Simulation summary

compound; case; functional; remark; Co 2p3/2 BE shift from the substrate signal [eV]; initial-state contribution to the Co 2p3/2 core-level shift relative to the substrate peak [eV]; Co 2p3/2 XPS shift due to final-state effects, measured from the substrate's own peak [eV]
clean (0001) surface of cobalt; "surface Co atom (bonded to H and 9 Co; level with the adsorbate-free surface's top heavy atom; one of 3 alike) beside the adsorbed product of the step SiHMe3 → SiMe3* + H*, areal coverage of 1.19 per square nanometer"; r2SCAN ΔSCF on r2SCAN+rVV10 geometries; "its lab check passed, but had no case like this; the product may have lower forms; about the mean of a spin-split line"; -0.08; -0.11; 0.03